{"formula": "MgIn2", "sg": "Immm", "xc": "r2SCAN", "unscreened plasma frequency [eV]": 9.02, "r.m.s. Fermi speed [×10⁵ m/s]": 14.2, "interconnect figure of merit ρλ [×10⁻¹⁶ Ω m²]": 8.89, "min. plasma freq. [eV]": 8.44, "largest principal plasma frequency [eV]": 9.32, "product of resistivity and electron mean free path along the most favourable axis [×10⁻¹⁶ Ω m²]": 8.54}
{"formula": "SrCu2Ge2", "sg": "P4/nmm", "xc": "r2SCAN", "unscreened plasma frequency [eV]": 5.60, "r.m.s. Fermi speed [×10⁵ m/s]": 7.71, "interconnect figure of merit ρλ [×10⁻¹⁶ Ω m²]": 12.4, "min. plasma freq. [eV]": 4.44, "largest principal plasma frequency [eV]": 6.09, "product of resistivity and electron mean free path along the most favourable axis [×10⁻¹⁶ Ω m²]": 10.5}